yttrium indium oxide Y₃InO₆ (Ia3̄, No. 206) by r2SCAN meta-GGA -> mean atomic volume 14 Å³ per atom
CsAs₄O₆F (P6/mmm, No. 191) by HSE06 hybrid DFT -> calculated electronic band gap 4.7 eV
D022-MgAl₃ by r2SCAN meta-GGA -> ΔHf 0.0 eV atom⁻¹
CsCl-type YRh by DFT (PBE) -> ρ 7.87 g/cm3, energy above the convex hull of competing phases -71 meV per atom, cohesive energy (E_coh) 5.79 eV atom⁻¹, DOS at EF 0.49 per eV per atom
cubic sodium chlorate by r²SCAN (on a learned potential's structures, which DFT didn't relax again where its forces were small, with any size correction from that potential's own relaxations) -> migration barrier Em for 3D Na diffusion by the vacancy mechanism 0.53 eV
La2Mg3Ag (P4332), ion: H, by: interstitial, directions: 3 by r²SCAN (on a learned potential's structures, which DFT didn't relax again where its forces were small, with any size correction from that potential's own relaxations) -> 3D percolation barrier for interstitial H migration 0.18 eV
charge-neutral VV centre with a single back-site tin in 3C-SiC under an applied strain of (−2, −1.1, −2)% by r²SCAN energies of spin-polarised determinants -> energy of the S = 0 state relative to the S = 1 state 0.16 eV
BaBAsO₅ (P3₁21, No. 152) by HSE06 hybrid DFT -> calculated electronic band gap 5.8 eV
nickel palladium oxide NiPdO₄ (P2/c, No. 13) by r²SCAN+rVV10 -> magnetic moment 0.0 Bohr magnetons per atom
HoRuSi (Pnma) by r2SCAN meta-GGA -> ΔHf -0.9 eV atom⁻¹
Tl₂SrXeS₂ (P3m1, No. 156) by HSE06 hybrid DFT -> calculated min. direct gap 1.98 eV
Rb₃WO₄F (Imma, No. 74) by r2SCAN meta-GGA -> ρ 4.26 g/cm3, energy above the convex hull of competing phases 28 meV per atom, cohesive energy (E_coh) 4.94 eV atom⁻¹